Task: estimate the PBEsol ΔSCF on r2SCAN+rVV10 geometries result for a surface Zn atom (bonded to 4 O; 1.2 Å below the adsorbate-free surface's top heavy atom; one of 4 alike) beside reacted Si2Cl6 (split into Cl5Si2 (on O) and Cl (on Zn)) on hydroxylated wurtzite ZnO(0001) surface with 5.6 OH per nm² in bridge sites (adsorbate coverage of 0.92 per nm²) (remark: its lab check passed, but had no case like this; the slab has an unscreened polarization field; the slab's own field lowers the top's lines by roughly 0.2 eV against the substrate's; its calibration, in a metal, may not carry over; other products may be lower).
Answer: EB(Zn 2p3/2) (adsorbate-free surface E_vac = 0, calibrated to one experimental line) 1024.41 eV